First-principles data

[HSE06 hybrid DFT] Ba2VSeS4 [P-1]: calculated least direct gap = 2.05 eV
[r2SCAN+rVV10] Rb4RaU3O12 [Cm], non-spin-polarized: calculated least direct gap = 2.12 eV
[GGA-PBE] Rb2MnCl6 [P-3m1]: calculated least direct gap = 1.53 eV
[HSE06+D3] BaPbI2F2 [P4/nmm]: calculated least direct gap = 3.01 eV, density = 6.76 g/cm³, energy above competing phases = 50 meV/atom